{"compound": "gas-phase reaction SiMe3Cl → SiMe2Cl + Me", "method": "ωB97M(2)//PBE0-D3(BJ)", "bond dissociation enthalpy (BDE) at 298 K [kJ mol⁻¹]": 396.3}
{"compound": "gas-phase reaction TaMeCl4 → TaMeCl3 + Cl", "method": "CCSD(T)//PBE0-D3(BJ)", "bond dissociation enthalpy (BDE) at 298 K [kJ mol⁻¹]": 370.4}
{"compound": "gas-phase reaction InF3(NH2Me) → InF3 + MeNH2", "method": "CCSD(T)//PBE0-D3(BJ)", "bond dissociation enthalpy (BDE) at 298 K [kJ mol⁻¹]": 153.9}
{"compound": "gas-phase reaction Co(CO)2(NO)(SMe2) → Co(CO)2(NO) + Me2S", "method": "PBE0-D3(BJ)", "remark": "this method missed its lab check", "bond dissociation enthalpy (BDE) at 298 K [kJ mol⁻¹]": 112.8, "ΔS_rxn at 298 K and 1 bar [J/(mol K)]": 165}
{"compound": "gas-phase reaction B(CH2tBu)Cl2 → BCl2 + CH2tBu", "method": "r2SCAN-D4//PBE0-D3(BJ)", "remark": "not checked against measurements", "bond dissociation enthalpy (BDE) at 298 K [kJ mol⁻¹]": 391.6}
{"compound": "gas-phase reaction Rh(acac)(cod) → Rh(acac) + cod", "system": "acac: acetylacetonato, cod: 1,5-cyclooctadiene", "method": "ωB97M-V//PBE0-D3(BJ)", "remark": "not checked against measurements; unsure, as CCSD(T) disagrees; spin-contaminated; a ground state's spin is unsure", "bond dissociation enthalpy (BDE) at 298 K [kJ mol⁻¹]": 349.4, "reaction free energy at 298 K and 1 bar [kJ mol⁻¹]": 286, "reaction free energy at 500 K and 1 bar [kJ mol⁻¹]": 241, "reaction free energy at 700 K and 1 bar [kJ mol⁻¹]": 198}
{"compound": "gas-phase reaction BCl2(NHMe) → BCl2 + NHMe", "method": "CCSD(T)//PBE0-D3(BJ)", "remark": "not checked against measurements", "bond dissociation enthalpy (BDE) at 298 K [kJ mol⁻¹]": 544.3}
{"compound": "gas-phase reaction Co(CO)2(NO)(N2) → Co(CO)(NO)(N2) + CO", "method": "r2SCAN-D4//PBE0-D3(BJ)", "remark": "this method missed its lab check; the functionals disagree widely; the program warned about an electronic state", "bond dissociation enthalpy (BDE) at 298 K [kJ mol⁻¹]": 174.7}
{"compound": "gas-phase reaction BH3(PH3) → BH3 + PH3", "method": "ωB97M(2)//PBE0-D3(BJ)", "remark": "this method missed its lab check", "bond dissociation enthalpy (BDE) at 298 K [kJ mol⁻¹]": 95.3}
{"compound": "the gas-phase reaction AsCl → As + Cl", "method": "PBE0-D3(BJ)", "bond dissociation enthalpy (BDE) at 298 K [kJ mol⁻¹]": 315.2, "ΔS_rxn at 298 K and 1 bar [J/(mol K)]": 91}
{"compound": "the gas-phase reaction WCl5(thf) → WCl5 + THF", "system": "thf: tetrahydrofuran", "method": "CCSD(T)//PBE0-D3(BJ)", "remark": "spin-orbit coupling is treated only roughly", "bond dissociation enthalpy (BDE) at 298 K [kJ mol⁻¹]": 100.9}
{"compound": "gas-phase reaction ZnMe(SiH3) → Zn(SiH3) + Me", "method": "PBE0-D3(BJ)", "remark": "the same calculation in ωB97M-V missed its lab check", "bond dissociation enthalpy (BDE) at 298 K [kJ mol⁻¹]": 285.4, "ΔS_rxn at 298 K and 1 bar [J/(mol K)]": 144}